Calculated properties

At the DFT-r2SCAN level, Cs2B12H12 [Fm-3] shows a ratio of bulk to shear moduli (K/G) of 2.11, a longitudinal wave speed c_L of 3.03 km s⁻¹, a transverse sound velocity of 1.63 km s⁻¹, an average sound speed v_avg of 1.82 km s⁻¹, a Debye temperature T_D of 226 K and a glass limit of κ_lat of 0.61 W m-1 K-1.

According to DFT-r2SCAN, Sc3MgS [Pm-3m] has an average atomic basin volume of scandium from Bader analysis of 17.1 Å^3, an average atomic basin volume of magnesium from Bader analysis of 34.2 Å^3 and an average atomic basin volume of sulfur from Bader analysis of 30.0 Å^3.

At the DFT-r2SCAN level, Y2RuIr3P4 [P-4m2] shows a calculated band gap with SOC of 0.00 eV.

At the DFT-r2SCAN level, Fe2RhPt [P4/mmm] shows an optical dielectric constant (real part, 633 nm) of 3.3 and an ε″(633 nm) of 44.

At the DFT-r2SCAN level, Pd2AuBi2 [P4/mbm] shows an absorptive part of the interband relative permittivity at 3 eV of 16 and an absorptive part of the interband relative permittivity at 5 eV of 6.8.

At the DFT-r2SCAN level, CaMgSi2P4 [I-4] (remark: elastically unstable) shows a mass density of 2.39 g cm⁻³.

At the DFT-HSE06 level, Mo2O2(PO4)(P2O7) [P-1] shows a calculated direct band gap of 1.44 eV.

At the r2SCAN+rVV10 level, PtHBr [Ama2] shows a per-atom electron population of the occupied Pt(5d) states of 8.8, a DOS-weighted average of E − E_VBM over occupied Pt 5d states of -2.25 eV, a per-atom electron population of the occupied H(1s) states of 1.0, a DOS-weighted average of E − E_VBM over occupied H 1s states of -6.32 eV, a per-atom electron population of the occupied Br(4p) states of 5.3 and a DOS-weighted average of E − E_VBM over occupied Br 4p states of -2.85 eV.

According to DFT-r2SCAN, AlCr2Se4 [Fd-3m] has an Al 3p PDOS at E_F (states/eV/Al atom) of 0.12, a Cr 3d PDOS at E_F (states/eV/Cr atom) of 0.69 and a Se 4p PDOS at E_F (states/eV/Se atom) of 0.15.

At the DFT-HSE06 level, AuGaI4 [I-4] shows a calculated direct band gap of 2.86 eV, a calculated band gap with SOC of 2.54 eV and a calculated smallest direct gap including spin–orbit coupling (SOC) of 2.54 eV.

At the r2SCAN+U+rVV10 level, Rb2MnBr4 [P2_1/m] shows a net magnetic moment μ of 0.0 Bohr magnetons per atom.

At the r2SCAN+rVV10 level, Na3NpPu3S8 [R-3m] shows an E_hull of 39 meV/atom, an E_coh per atom of 4.82 eV/atom, a mass density of 5.77 g cm⁻³ and a ΔH_f (incl. SOC) of -1.872 eV/atom.

At the r2SCAN+rVV10 level, KTaS4 [C2/c] shows an elastic stiffness constant C44 of 20.0 GPa, an elastic stiffness constant C55 of 13.6 GPa, an elastic stiffness constant C66 of 3.2 GPa, an elastic stiffness constant C15 of -3.4 GPa, an elastic stiffness constant C25 of 4.1 GPa and an elastic stiffness constant C35 of -3.4 GPa.

At the r2SCAN+U level, LiMgMoCl6 [P-31c] shows an E_hull of 12 meV/atom and a mass density of 2.83 g cm⁻³.

At the DFT-r2SCAN level, Ti3NbZn4 [Pmmm] shows a net magnetic moment μ of 0.0 Bohr magnetons per atom.

According to r2SCAN shifted to the HSE06 gap, YRuH5 [Immm] has a calculated absorption onset energy minus bandgap of 1.30 eV, a lowest photon energy with direct absorption coefficient α_dir ≥ 10 μm⁻¹ of 4.05 eV, an α at 589 nm (direct transitions only) of 0.00 per μm and an ideal solar cell efficiency for a 0.5 μm thick absorber with direct absorption only of 4.8 %.